{"compound": "rhombohedral Cd₂FeSbO₆", "space_group": "R3, no. 146", "method": "r2SCAN+U", "valence-band hole effective mass within the ab plane [m_e]": 5.4, "c-axis hole effective mass [m_e]": 6.5}
{"compound": "CsInNpBr6", "space_group": "P312", "method": "r2SCAN+rVV10", "valence-band hole effective mass within the ab plane [m_e]": 10, "c-axis hole effective mass [m_e]": 9.1}